{"compound": "(100) NbMoN surface", "space_group": "P4/nmm", "system": "12.3 Å film", "method": "DFT-r2SCAN", "work function φ [eV]": 3.74}